First-principles data

Q: What does r²SCAN+D4+SOC give for a neutral As vacancy (next to 3 Ga and 1 In) in In3Ga4As2Sb5 (space group P1) (28-atom cell, from the pure elements) (remark: doubtful: it includes the strain energy of another functional's geometry)?
A: The E_form is 2.80 eV.

Task: estimate the PET-OMat-S (machine-learned potential) result for a neutral missing tin atom (V_Sn) in Sr4Sn2Bi5 (space group P-1, triclinic) (33-atom host supercell, chemical potentials taken from the elemental phases) (remark: doubtful: it relaxed to a cell whose proportions differ from the given one's by over 8%).
Answer: E_form 0.42 eV

Task: estimate the DFT-r2SCAN result for a neutral O vacancy (site 4 of 4) in KLa2TaO6 (space group C2/m) (40-atom cell, from the pure elements).
Answer: E_form 6.44 eV

Task: estimate the DFT-PBEsol result for neutral silver on the palladium site (Ag_Pd) (next to 2 Ag and 10 Pd) in Pd3Ag (space group Cmmm, orthorhombic) (in the silver-rich limit, using a cell of 32 atoms).
Answer: E_form -0.05 eV

Task: estimate the DFT-r2SCAN result for a neutral Ga vacancy in Sc4Ru2NiGa (space group R-3m) (32-atom cell, from the pure elements).
Answer: E_form 1.70 eV

Task: estimate the DFT-HSE06 result for neutral antimony on the nickel site (Sb_Ni) in InNiSb (space group F-43m, cubic) (24-atom host supercell, chemical potentials taken from the elemental phases) (remark: doubtful: it includes the strain energy of another functional's geometry).
Answer: E_form 3.40 eV

Q: What does rVV10 give for neutral tellurium on the antimony site (Te_Sb) (site 2 of 2) in BiSb2GaTe6 (space group P1, triclinic) (30-atom host supercell, chemical potentials taken from the elemental phases)?
A: The E_form is 0.57 eV.

Task: estimate the r²SCAN+SOC result for a neutral missing carbon atom (V_C) in Zr3AlC (space group Cmcm, orthorhombic) (30-atom host supercell, chemical potentials taken from the elemental phases) (remark: doubtful: it includes the strain energy of another functional's geometry).
Answer: E_form 2.83 eV

Q: What does DFT-r2SCAN give for a neutral missing zinc atom (V_Zn) in Cu2ZnGeS3Te (space group Cm, monoclinic) (32-atom host supercell, chemical potentials taken from the elemental phases)?
A: The E_form is 1.70 eV.

Task: estimate the r²SCAN+SOC result for neutral nitrogen at an interstitial site (N_i) in NbPt12Zn3 (space group P4/mmm, tetragonal) (32-atom host supercell, chemical potentials taken from the elemental phases) (remark: doubtful: it includes the strain energy of another functional's geometry).
Answer: E_form 2.61 eV

Task: estimate the r²SCAN+SOC result for neutral copper on the platinum site (Cu_Pt) in BaPt3Cu2 (space group P6/mmm, hexagonal) (36-atom host supercell, chemical potentials taken from the elemental phases) (remark: doubtful: it includes the strain energy of another functional's geometry).
Answer: E_form 0.72 eV

Q: What does DFT-PBEsol give for neutral nickel on the palladium site (Ni_Pd) (next to 2 Fe, 4 Ni and 6 Pd) in FePd2Ni (space group P2/m, monoclinic) (32-atom host supercell, chemical potentials taken from the elemental phases)?
A: The E_form is 0.10 eV.

Task: estimate the PET-OMat-S (machine-learned potential) result for a neutral missing selenium atom (V_Se) (site 1 of 5) in Ta2W2S3Se5 (space group P3m1, trigonal) (48-atom host supercell, chemical potentials taken from the elemental phases) (remark: doubtful: it includes the strain energy of another functional's geometry).
Answer: E_form 3.10 eV

Q: What does PET-OMat-S (machine-learned potential) give for a neutral missing scandium atom (V_Sc) (next to 1 Cu and 1 Ru) in Sc8RuCu2 (space group P-1, triclinic) (33-atom host supercell, chemical potentials taken from the elemental phases) (remark: doubtful: a label or description may not fit the structure that was computed)?
A: The E_form is 1.69 eV.

Task: estimate the DFT-HSE06 result for a neutral Mo vacancy in Ta2WMo (space group F-43m) (32-atom cell, from the pure elements) (remark: doubtful: it includes the strain energy of another functional's geometry).
Answer: E_form 4.90 eV

Task: estimate the DFT-HSE06 result for neutral antimony on the gallium site (Sb_Ga) (site 5 of 5) in InGa5AsSb5 (space group P3m1, trigonal) (36-atom host supercell, chemical potentials taken from the elemental phases) (remark: doubtful: it includes the strain energy of another functional's geometry).
Answer: E_form 2.12 eV

Task: estimate the DFT-PBEsol result for a neutral Sb vacancy (site 1 of 6) in Ga6AlAsSb6 (space group R3m) (42-atom cell, from the pure elements).
Answer: E_form 2.72 eV

Q: What does DFT-r2SCAN give for a neutral missing lead atom (V_Pb) in Pb2FeTaO6 (space group Amm2, orthorhombic) (30-atom host supercell, chemical potentials taken from the elemental phases) (remark: not the ground state)?
A: The E_form is 3.22 eV.

Task: estimate the DFT-HSE06 result for neutral hydrogen at an interstitial site (H_i) in Zr4C3Si (space group P6_3/mmc, hexagonal) (64-atom host supercell, chemical potentials taken from the elemental phases) (remark: doubtful: it includes the strain energy of another functional's geometry).
Answer: E_form 0.24 eV

Q: What does SevenNet-l3i5 (machine-learned potential) give for a neutral Au-on-Ga antisite (4-fold site) in CaAuZnGa2 (space group Imm2) (25-atom cell, from the pure elements)?
A: The E_form is -0.08 eV.

Q: What does r²SCAN+rVV10 give for neutral molybdenum on the nickel site (Mo_Ni) (next to 2 Mo and 10 Ni) in MoNi8 (space group I4/mmm, tetragonal) (in the molybdenum-rich limit, using a cell of 27 atoms) (remark: doubtful: it includes the strain energy of another functional's geometry)?
A: The E_form is 0.56 eV.

Q: What does r²SCAN+rVV10 give for neutral selenium on the tellurium site (Se_Te) (site 2 of 3) in Cd6S2SeTe3 (space group P3m1, trigonal) (36-atom host supercell, chemical potentials taken from the elemental phases)?
A: The E_form is -0.54 eV.

Q: What does DFT-r2SCAN give for a neutral N interstitial in Au5SiSb (space group P4/mmm) (28-atom cell, from the pure elements) (remark: doubtful: it includes the strain energy of another functional's geometry)?
A: The E_form is 2.43 eV.

Q: What does BLYP give for a neutral missing nitrogen atom (V_N) (next to 2 Ru) in La2RuN3 (space group Immm, orthorhombic) (30-atom host supercell, chemical potentials taken from the elemental phases) (remark: doubtful: it includes the strain energy of another functional's geometry)?
A: The E_form is 1.79 eV.

Q: What does DFT-PBEsol give for neutral platinum on the iron site (Pt_Fe) in Fe4Pt4Ni5 (space group P-1, triclinic) (26-atom host supercell, chemical potentials taken from the elemental phases) (remark: doubtful: it relaxed to a cell whose proportions differ from the given one's by over 8%)?
A: The E_form is 0.14 eV.

Q: What does DFT-r2SCAN give for neutral helium at an interstitial site (He_i) in durangite (NaAlAsO4F) (32-atom host supercell, chemical potentials taken from the elemental phases)?
A: The E_form is 0.97 eV.

Q: What does DFT-HSE06 give for a neutral missing phosphorus atom (V_P) (site 6 of 7) in In7AlP7As (space group Pm, monoclinic) (32-atom host supercell, chemical potentials taken from the elemental phases) (remark: doubtful: it includes the strain energy of another functional's geometry)?
A: The E_form is 2.88 eV.

Q: What does optB88-vdW give for a neutral Cl vacancy (site 1 of 3) in TaCl4 (space group C2/m) (40-atom cell, Cl-rich) (remark: doubtful: it includes the strain energy of another functional's geometry)?
A: The E_form is 4.21 eV.

Task: estimate the MACE-MPA-0 (machine-learned potential) result for a neutral Al vacancy in LaTi2AlO6 (space group Pmc21) (40-atom cell, from the pure elements).
Answer: E_form -1.15 eV

Q: What does TM give for a neutral missing gold atom (V_Au) (site 5 of 7) in Au12CuIn3 (space group Amm2, orthorhombic) (32-atom host supercell, chemical potentials taken from the elemental phases) (remark: doubtful: it includes the strain energy of another functional's geometry)?
A: The E_form is 0.73 eV.

Task: estimate the DFT-HSE06 result for neutral nickel on the silver site (Ni_Ag) (site 7 of 8) in NiAg8In5 (space group Pm, monoclinic) (28-atom host supercell, chemical potentials taken from the elemental phases) (remark: doubtful: it includes the strain energy of another functional's geometry).
Answer: E_form 0.28 eV

Q: What does PET-OMAD-S (machine-learned potential) give for a neutral Au-on-Sn antisite (next to 2 Sn) in Sr3AuSn3 (space group P-1) (28-atom cell, from the pure elements)?
A: The E_form is 0.35 eV.